DFT results

| formula | system | theory | remark | harmonic normal-mode frequency [cm^-1] | Morse-estimated fundamental ν01 [cm^-1] | ω_harm (D in place of H) [cm^-1] |
|---|---|---|---|---|---|---|
| Ru(0001) (clean) | band of the Si-H stretch of SiH bonded to three Ru (one mode per cell) at the reacting site before the step SiH2* → SiH* + H* (earlier: SiH4 dissociates at its bond to H, then the fragment gives H to the face), 1.0 nm² cell | r2SCAN+rVV10 | such values missed their lab check in r2SCAN+rVV10; one H had left the Si atom beforehand, which the equation doesn't show | 2161 | 2080 | 1557 |